{"formula": "CrAu4", "sg": "I4/m, tetragonal", "case": "magnetic ordering: UUD", "xc": "DFT (PBEsol)", "net magnetic moment μ [μB/atom]": 0.24}
{"formula": "CaFeCoSiGe", "sg": "P4mm, tetragonal", "xc": "r2SCAN meta-GGA", "net magnetic moment μ [μB/atom]": 0.44}
{"formula": "Re2SSeTe2", "sg": "R3m, rhombohedral", "xc": "PBEsol+SOC", "net magnetic moment μ [μB/atom]": 0.01}
{"formula": "Ni5Pd", "sg": "P4/mmm, tetragonal", "xc": "DFT (PBEsol)", "net magnetic moment μ [μB/atom]": 0.57}
{"formula": "Co3Pt", "sg": "I4/mmm, tetragonal", "xc": "r2SCAN meta-GGA", "net magnetic moment μ [μB/atom]": 1.52}
{"formula": "Hf2TiCrN4", "sg": "Cmmm", "xc": "r2SCAN meta-GGA", "remark": "doubtful", "net magnetic moment μ [μB/atom]": 0.18}
{"formula": "NbVSe4", "sg": "Pm", "xc": "rVV10", "net magnetic moment μ [μB/atom]": 0.30}
{"formula": "CsNaLiNiO2", "sg": "I-4m2, tetragonal", "xc": "r2SCAN meta-GGA", "net magnetic moment μ [μB/atom]": 0.17}
{"formula": "CuMnO2", "sg": "P-1, triclinic", "case": "(001) in-plane biaxial strain of +2%", "xc": "DFT-LDA", "net magnetic moment μ [μB/atom]": 0.00}
{"formula": "Pd3NiAu2", "sg": "P4/mmm, tetragonal", "case": "ferromagnetic configuration", "xc": "r2SCAN meta-GGA", "net magnetic moment μ [μB/atom]": 0.25}
{"formula": "Fe6InSi", "sg": "R-3m, rhombohedral", "case": "lattice parameters set to Fe6AlSi values", "xc": "DFT (PBEsol)", "net magnetic moment μ [μB/atom]": 1.30}
{"formula": "NbCr3C4", "sg": "Pm-3m", "case": "-2% biaxial strain in the (001) plane", "xc": "r2SCAN meta-GGA", "net magnetic moment μ [μB/atom]": 0.78}
{"formula": "Fe4IrMnSi2", "sg": "P-4m2, tetragonal", "xc": "DFT-LDA", "net magnetic moment μ [μB/atom]": 0.92}
{"formula": "AlB2-type chromium diboride", "case": "(0001) in-plane biaxial strain of +1%", "xc": "r2SCAN meta-GGA", "net magnetic moment μ [μB/atom]": 0.68}
{"formula": "In2PbFeCl6", "sg": "R-3", "xc": "DFT (PBEsol)", "net magnetic moment μ [μB/atom]": 0.40}
{"formula": "Mn2FePdNi2", "sg": "P3m1, trigonal", "xc": "SCAN", "net magnetic moment μ [μB/atom]": 2.06}